Calculated properties

With HSE06, we obtain for a defect pair of strontium incorporated on the lanthanum sublattice and silicon incorporated on the lanthanum sublattice ($\mathrm{Sr_{La}}$–$\mathrm{Si_{La}}$) in hexagonal La$_{2}$O$_{3}$ (P$\bar{3}$m1) (charge +1, spin 1/2, about C1 symmetry, nucleus: La with 7 O at 2.33 to 2.69 Å, 2.61 Å from the atom with the most spin) (remark: a lower, rearranged state exists) an integrated spin magnetization in the atom's Voronoi volume of 0.014 electrons, a s-projected spin magnetization within the atom's PAW sphere of 0.001 electrons, a p contribution to the site's PAW-sphere spin magnetisation of 0.012 electrons, an atomic d spin population ρ$_{d}$ (PAW sphere) of -0.002 electrons and a f-orbital spin population in the atom's PAW sphere of 0.003 electrons.